Simulation summary

RPBE run on InScN2 [Pna21], (010) surface, 3.5 Å film finished: conduction band minimum below the vacuum level = 2.12 eV
DFT-r2SCAN run on trigonal Mg3Zn3S5Se [P3m1], neutral zinc vacancy (next to 4 S), 36 atoms per supercell (remark: doubtful: the moment doesn't fit the electron count, so bands are partly filled on this k-mesh) finished: net magnetic moment of the simulation cell (spin only) = 1.847 μB, largest local spin magnetic moment μ_spin = 0.266 μB
DFT-PBEsol run on tetragonal LaEuP2O8 [I-4m2] finished: net magnetic moment μ = 0.50 μB/atom
DFT-PBEsol run on Sn3Se2Te [P-3m1], Br substituting for Te, 1 in 4 finished: calculated energy gap between occupied and unoccupied states = 0.000 eV
DFT-PBEsol run on LiSbSe2, sheet, under +1% of biaxial strain in its plane finished: valence band maximum below the vacuum level = 4.77 eV
PET-MAD-S 1.6 (machine-learned potential) run on trigonal TiSSe [P-3m1], bromine-on-sulfur substitution, 1 out of 8 (remark: doubtful: it includes the strain energy of another functional's geometry) finished: substitution energy E_sub = -0.31 eV
DFT-PBE run on orthorhombic YNiO3 (yttrium nickelate) [Pnma] finished: density = 6.032 g/cm3, mean distance to the closest neighbouring atom = 2.014 Å, unit cell dimension a = 5.568 Å, b-axis lattice constant = 7.440 Å, c lattice constant = 5.199 Å, mean separation ⟨d⟩ between nickel and its 6 closest neighbors = 1.973 Å
DFT-PBEsol run on Pb3SSeTe [P3m1], (11-20) surface, 8.9 Å film finished: valence band maximum below the vacuum level = 4.85 eV
r2SCAN+rVV10 run on trigonal TiMoS2Se2 [P3m1], arsenic-on-selenium substitution (next to 3 Ti), 1 out of 8 finished: density of states N(E) averaged over approximately E_F ± 0.4 eV = 0.277 states/eV per atom
PET-MAD-S 1.6 (machine-learned potential) run on hexagonal TaVN2 [P-6] finished: single-crystal elastic constant C44 = 189.3 GPa, Poisson's ratio from the Hill-averaged bulk and shear moduli = 0.241
DFT-PBEsol run on kesterite copper zinc silicon selenide, gold-on-zinc substitution, 1 out of 4 finished: substitution energy E_sub = 1.62 eV
MACE-MPA-0 (machine-learned potential) run on trigonal LuF3 (lutetium(III) fluoride) [P-3m1], calcium-on-lutetium substitution, +1.2% (0001) epitaxial strain, dopant fraction 1/9 finished: substitution energy E_sub = 3.32 eV